DFT results

PBE0-D3(BJ)//ωB97X-D3(BJ) gives the reaction PH₂(SH)(g) + e⁻ → PH₂⁺(g) + SH⁻(g) + e⁻ (remark: not checked against measurements) an E_th (thermochemical, 0 K) of 10.60 eV. ωB97M-V//ωB97X-D3(BJ) predicts that the reaction GeClBr₂(g) + e⁻ → GeBr₂⁺(g) + Cl(g) + 2e⁻ (remark: not checked against measurements) has an E_th (thermochemical, 0 K) of 11.64 eV. B2GP-PLYP-D3(BJ)//ωB97X-D3(BJ) predicts that the gas-phase dissociative ionization e⁻ + FeCp(SiH3)(CO) → FeCp(SiH3) + CO⁺ + 2 e⁻ (remark: not checked against measurements; spin-contaminated) has an E_th (thermochemical, 0 K) of 15.46 eV. r2SCAN-D4//ωB97X-D3(BJ) gives the gas-phase dissociative ionization e⁻ + GaHMe → GaH + CH3⁺ + 2 e⁻ (remark: not checked against measurements) an E_th (thermochemical, 0 K) of 11.66 eV. B2GP-PLYP-D3(BJ)//ωB97X-D3(BJ) predicts that the gas-phase dissociative ionization e⁻ + Fe(C4H6)(CO)3 → Fe(CO)3 + 1,3-C4H6⁺ + 2 e⁻ (ligand: butadiene) (remark: not checked against measurements; the double hybrid and the other functionals disagree; spin-contaminated) has an E_th (thermochemical, 0 K) of 12.39 eV. B2GP-PLYP-D3(BJ)//ωB97X-D3(BJ) predicts that the gas-phase dissociative electron attachment e⁻ + BMe2(NMe2) → BMe2⁻ + NMe2 (remark: not checked against measurements) has an E_th (thermochemical, 0 K) of 5.27 eV. r2SCAN-D4//ωB97X-D3(BJ) predicts that the reaction SiOBr(g) + e⁻ → SiBr⁺(g) + O⁻(g) + e⁻ (remark: not checked against measurements) has an E_th (thermochemical, 0 K) of 11.75 eV. ωB97M-V//ωB97X-D3(BJ) predicts that the gas-phase dissociative electron attachment e⁻ + SbH2(SMe) → SbH2⁻ + SMe (remark: not checked against measurements) has an E_th (thermochemical, 0 K) of 1.01 eV.